Simulation summary

Task: estimate the PET-OMat-S (machine-learned potential) result for BaCuGe₂ (space group R3̄m).
Answer: elastic constant C44 38.92 GPa, ν_H 0.270, longitudinal sound velocity v_l (polycrystalline) 3.663 km s⁻¹, transverse sound velocity v_t of the polycrystalline aggregate 2.056 km s⁻¹ and Debye temperature (elastic) 237.6 K

Task: estimate the PET-MAD-S 1.6 (machine-learned potential) result for Ba₃NiO₄ (space group I4/mmm).
Answer: elastic constant C44 13.31 GPa, ν_H 0.338, longitudinal sound velocity v_l (polycrystalline) 4.574 km s⁻¹, transverse sound velocity v_t of the polycrystalline aggregate 2.263 km s⁻¹ and Debye temperature (elastic) 292.5 K